Calculated properties

the reaction MoO2I2* + BH2* → MoO2I* + BH2I* on Mo(321) | harmonic transition-state theory on r2SCAN+rVV10//rev-vdW-DF2 (remark: the same calculation in rev-vdW-DF2 missed its lab check on barriers; only an estimate, as no saddle converged) | log10 of the forward rate constant in s⁻¹ (200 °C, per site at unit coverages): -6.1 | log10 of the forward rate constant in s⁻¹ (300 °C, per site at unit coverages): -3.0 | log10 of the forward rate constant in s⁻¹ (400 °C, per site at unit coverages): -0.8 | log10 of the backward rate constant in s⁻¹ (300 °C, per site at unit coverages): 8.9
*CH<sub>3</sub>CH(CH<sub>3</sub>)CHC(CH<sub>3</sub>)CH<sub>3</sub> → *CH<sub>3</sub>C(CH<sub>3</sub>)CHC(CH<sub>3</sub>)CH<sub>3</sub> + *H over Ru(0001) | harmonic transition-state theory on RPBE//rev-vdW-DF2 (remark: the reactant is unbound in this method, so this means little) | log10 of the forward rate constant in s⁻¹ (200 °C): 10.6 | log10 of the forward rate constant in s⁻¹ (300 °C): 11.0 | log10 of the forward rate constant in s⁻¹ (400 °C): 11.4